1. La4SnSb2 in I-42d, #122, neutral tin on the antimony site (Sn_{Sb}), pure-element reservoirs, 28-atom supercell: HSE06 (remark: doubtful: it includes the strain energy of another functional's geometry) formation enthalpy 0.94 eV